DFT results

Sc3Ga2N5 [I4/mmm] by HSE03 → calculated Eg^dir 1.371 eV